Calculated properties

Calculations on Ti7CN6 (No. 166) with PBEsol yield a lattice constant a of 2.983 Å and a lattice constant c of 51.11 Å.

With PBEsol, we obtain for an In dopant on a Zn site (site 2 of 3) in Mg2HgZn3S6 (No. 156) (substituted fraction x = 1/9) a lattice constant a of 3.939 Å, a lattice constant c of 19.49 Å, a mean distance from the doped site to its 4 nearest neighbours of 2.556 Å and a change in volume per atom of 2.485 %.

Calculations on a Sb dopant on a Se site in beta-InSe (substituted fraction x = 1/16) with PBE+D3(BJ) yield a lattice constant a of 4.073 Å, a lattice constant c of 16.69 Å, a mean distance from the doped site to its 3 nearest neighbours of 2.766 Å and a change in volume per atom of 1.025 %.

With PBEsol, we obtain for In substituting for Pb (8-fold site) in α-Pb3V2O8 (C2) (1 in 6) a lattice constant a of 9.333 Å, a lattice constant b of 6.117 Å, a lattice constant c of 7.359 Å, a mean distance from the doped site to its 8 nearest neighbours of 2.564 Å and a change in volume per atom of -2.360 %.

Calculations on a Zn dopant on a Ga site in CuAu-ordered In0.5Ga0.5Sb (substituted fraction x = 1/8) with PBE yield a lattice constant a of 4.520 Å, a lattice constant c of 6.482 Å, a mean distance from the doped site to its 4 nearest neighbours of 2.684 Å and a change in volume per atom of -0.405 %.

Calculations on Zr2TaNbN4 (No. 187) with PBE yield a lattice constant a of 3.068 Å and a lattice constant c of 11.16 Å.

Calculations on NbMo2CN2 (No. 156) with PBE yield a lattice constant a of 2.923 Å, a lattice constant c of 8.550 Å, a density of 8.527 g/cm³, a mean distance to the nearest neighbour of 2.185 Å and a shortest distance between two atoms of 2.164 Å.

Calculations on Cl substituting for O (next to 1 Cr and 2 Mn) in CrMnO4 (Cmmm) (1 in 16) with PBEsol yield a lattice constant a of 6.172 Å, a lattice constant b of 6.441 Å, a lattice constant c of 2.891 Å, a mean distance from the doped site to its 3 nearest neighbours of 2.204 Å and a change in volume per atom of 4.783 %.

With PBE, we obtain for a Zn dopant on an In site in ordered Sc0.75In0.25N (No. 123) (substituted fraction x = 1/4) a lattice constant a of 3.197 Å, a lattice constant c of 9.190 Å, a mean distance from the doped site to its 6 nearest neighbours of 2.284 Å and a change in volume per atom of -1.297 %.

Calculations on ordered PtGe0.5Si0.5 (No. 26) with PBE yield a lattice constant a of 3.700 Å, a lattice constant b of 6.083 Å, a lattice constant c of 5.744 Å, a density of 12.61 g/cm³, a mean distance to the nearest neighbour of 2.449 Å and a shortest distance between two atoms of 2.405 Å.

Calculations on RuNi (No. 166) with PBE yield a lattice constant a of 2.620 Å, a lattice constant c of 12.62 Å, a density of 10.62 g/cm³, a mean distance to the nearest neighbour of 2.590 Å and a shortest distance between two atoms of 2.590 Å.

Calculations on Ca2WN2 (No. 12) with PBE yield a lattice constant a of 11.02 Å, a lattice constant b of 5.159 Å, a lattice constant c of 6.599 Å, a density of 5.798 g/cm³, a mean distance to the nearest neighbour of 2.123 Å and a β of the conventional cell of 116.9 °.

Calculations on MgPbO3 (R3c) with PBEsol yield a lattice constant a of 5.407 Å and a lattice constant c of 14.36 Å.

With r²SCAN+D3(BJ), we obtain for an As dopant on a Te site in BiTeF (No. 186) (substituted fraction x = 1/8) a lattice constant a of 4.177 Å, a lattice constant c of 10.29 Å, a mean distance from the doped site to its 3 nearest neighbours of 2.814 Å and a change in volume per atom of -3.970 %.

Calculations on Ti6InGa (P-6m2) with PBEsol yield a lattice constant a of 5.734 Å, a lattice constant c of 4.670 Å, a density of 5.891 g/cm³, a mean distance to the nearest neighbour of 2.837 Å and a mean distance from Ga to its 12 nearest neighbours of 2.856 Å.

Calculations on a B dopant on a C site (site 2 of 5) in Hf2NbTi2C5 (No. 160) (dopant: B, 6.67%) with PBE yield a lattice constant a of 3.191 Å, a lattice constant c of 38.88 Å, a mean distance from the doped site to its 6 nearest neighbours of 2.292 Å and a change in volume per atom of 0.679 %.